Computed values

thermal ALD of Co on Co(0001) from Co(tmeda)Cl2, then chd, doses: 10 Pa for 2 s then 100 Pa for 10 s, with 5 s purges, chd: 1,3-cyclohexadiene, tmeda: tetramethylethylenediamine by a mean-field microkinetic model on optB88-vdW//rev-vdW-DF2 (worse than guessing on published processes) (remark: this model missed its lab check; the model has no sink for the precursor's carbon, so any that stays limits growth; saturation is unsure, as dense layers rebuild the surface; no growth of Co, with solid C favoured; that may be false, as this functional puts deposition too far uphill) => net Co loading per cycle at T = 100 °C 0.00 atoms/nm², net Co loading per cycle at T = 200 °C 0.00 atoms/nm², net Co loading per cycle at T = 300 °C 0.00 atoms/nm², net Co loading per cycle at T = 400 °C 0.00 atoms/nm²
thermal ALD, film: CoSi2, starting surface: CoSi2(110), mixed Co/Si termination, pulse sequence: Co(CO)3(NO), SiH3Cl, doses: 10 Pa for 2 s then 100 Pa for 10 s, with 5 s purges by a mean-field microkinetic model on r2SCAN+rVV10//rev-vdW-DF2 (worse than guessing on published processes) (remark: this model missed its lab check; the model has no sink for the precursor's carbon, so any that stays limits growth; saturation is unsure, as dense layers rebuild the surface; no growth of CoSi2, with solid Si3N4 favoured; that may be false, as this functional puts deposition too far uphill) => net Co loading per cycle at T = 400 °C 0.00 atoms/nm², net Si loading per cycle at T = 400 °C 0.0068 atoms/nm²